Computed values

- Hf2In5C (R-3m): r2SCAN+rVV10 formation energy per atom -0.38 eV/atom
- SrCo2Ga3Al6 (P6/mmm): DFT (r2SCAN) formation energy per atom -0.36 eV/atom